First-principles data

We ran HSE06 on r2SCAN geometries on a Zn atom (bonded to 5 O; 3.04 Å from the defect) at an O vacancy (charge +2; the missing O was bonded to 2 Ga and 1 Zn; nearest metals Zn at 2.8 Å, Ga at 2.9 Å, Ga at 3.0 Å, Zn at 3.0 Å and Ga at 3.3 Å) in amorphous Ga-Zn oxide (Ga:Zn = 1:2) (remark: such values missed their lab check; a learned potential made the glass; includes a lasting rearrangement of the glass; the sign means little, as η is near 1) and found that its nuclear quadrupole coupling constant C_Q of ⁶⁷Zn is 16.3 MHz.